First-principles data

compound  space group  system  theory  result
Ca3Zn2P4  C2/m  at 600 K  r²SCAN  lattice thermal conductivity (a) 1.7 W/(m K); lattice thermal conductivity (b) 2.4 W/(m K); lattice thermal conductivity (c) 1.6 W/(m K)
PbBi4Te7  P-3m1  -  r²SCAN+rVV10  nearest neighbours (Bi–Te) 3.06 Å; nearest neighbours (Pb–Te) 3.22 Å